formula	symmetry	method	remark	Voigt–Reuss–Hill shear modulus [GPa]	Young's modulus E in the Hill approximation [GPa]	Hill-averaged Poisson ratio	vL (polycrystal) [km s⁻¹]	transverse acoustic velocity vT in polycrystalline form [km s⁻¹]	θD from elastic constants [K]
Ba6PdAg5	Cmmm	MACE-MPA-0 (machine-learned potential)	-	10.99	28.13	0.280	2.464	1.362	139.0
monoclinic Mg-Mn compound Mg13Mn	C2/m, no. 12	PET-OMat-S (machine-learned potential)	not the ground state	19.09	48.29	0.265	5.483	3.101	365.6